Ru(10-10) whose terrace holds 1.1 F atoms per nm², etch step *RuO2 + *F → RuO2F(g) (the Ru is an adatom, and takes F from the terrace), surface area of 0.92 nm² per cell / rev-vdW-DF2//r²SCAN+rVV10 (remark: not checked against measurements; its electronic state is in doubt; r2SCAN+rVV10's magnetism here may be an artefact) / reaction energy with the products still adsorbed 0.48 eV
reaction HfH(NH2)CpCl2* → HfH(NH2)CpCl* + Cl* on Hf/N-terminated HfN(100) / optB88-vdW//rev-vdW-DF2 (remark: this method puts whole depositions too far uphill) / reaction energy with each species adsorbed separately -0.36 eV
reaction Ni(tmeda)Cl2* + O* → Ni(CH3N(CH3)CH2CHN(CH3)CH3)Cl2* + OH* on Ni(111), tmeda: tetramethylethylenediamine / r²SCAN+rVV10//rev-vdW-DF2 (remark: this method puts whole depositions too far uphill) / reaction energy with each species adsorbed separately -0.67 eV
dimerized Si0.5Ge0.5(100)-(2×1) with all dimer atoms singly capped by chlorine, etch step (*Ge)GeCl3 → *GeCl + GeCl2(g) (GeCl2 leaving; once the site has reacted with 2 HCl), Ge site (starting bonds Cl 2.15, Cl 2.15, Cl 2.16, Ge 2.49 Å) whose 2.15 Å and 2.49 Å bonds are both broken, cell area 1.22 nm² / r²SCAN+rVV10 (remark: not checked against measurements; includes the strain of a crowded layer; may include the relief of strain in an etched pit; one random arrangement of the alloy) / energy change to the adsorbed products prior to desorption 0.16 eV
vitreous TeO2, reaction Te-O + HF → Te-F + H-O of one molecule with one Te-O bond, one site chosen for a low-lying TS, d(Te–O) = 2.22 Å, ∠Te–O–Te = 132°, 4 O on the attacked Te, 2 Te on the leaving O / PBE0-D3(BJ) on r²SCAN+rVV10 geometries (remark: the same calculation in r2SCAN+rVV10 missed its lab check on reaction energies; a learned potential made the glass; other bonds change too; the molecule splits at another bond first) / product-state energy with the free molecule plus empty glass as the zero of energy (negative = more stable) -0.40 eV
decomposition CH3NC(CH2)NCH2* → CH3NC(CH2)N* + CH2* on CuAl(001) in its η2 phase (Al/Cu-terminated, axes b < c < a) / rev-vdW-DF2 (remark: not checked against measurements) / reaction energy with each species adsorbed separately -0.74 eV
SiH* → H* + Si* on Pt(111) / optB88-vdW//rev-vdW-DF2 (remark: not checked against measurements) / reaction energy with each species adsorbed separately 0.04 eV
reaction MoBr4* + Si* → MoBr3* + SiBr* on Si-terminated Mo3Si(110) precovered with 17.7 Si per nm², in-plane cell area 1.35 nm² / RPBE//rev-vdW-DF2 (remark: this method puts whole depositions too far uphill; the surface itself rearranges; an adsorbed state may be short-lived; the search may have missed a lower arrangement of the layer) / reaction energy with each species adsorbed separately -1.56 eV
reaction cyclo[CH(SiH3)CHCHCHCH]* → (Cp)* + SiH3* on Si-terminated Mo5Si3(110) / rev-vdW-DF2 (remark: not checked against measurements) / reaction energy with each species adsorbed separately -0.35 eV
dissociation of surface-bound cyclo[CH(CH2CH3)CH2CH2CH2CH2] into cyclo[C(CH2CH3)CH2CH2CH2CH2]* and H* on Ni2Al3(10-11) terminated by Al / r²SCAN+rVV10//rev-vdW-DF2 (remark: not checked against measurements) / reaction energy with each species adsorbed separately -0.27 eV
bond cleavage in adsorbed CH2N yielding CH2* + N* on the Mo/Si termination of tetragonal MoSi2(110) / RPBE//rev-vdW-DF2 (remark: not checked against measurements) / reaction energy with each species adsorbed separately -0.31 eV
(111) surface of germanium with every outermost atom terminated by a single hydrogen atom, etch step (*Ge)GeBr3 → *GeBr + GeBr2(g) (GeBr2 leaving), simulation cell of 1.25 nm² / HSE06-D3(BJ)//r²SCAN+rVV10 (remark: r2SCAN+rVV10 missed its lab check on desorption) / ΔE for the reaction giving separated products 1.27 eV